First-principles data

interstitial H in amorphous InGaZnO4 of low density (5.24 g/cm³), 168-atom sample no. 1 by r2SCAN (remark: a learned potential made the glass; the activation energy is too high, to judge by measurements) -> long-range migration barrier from the deepest site (charge +1) 1.29 eV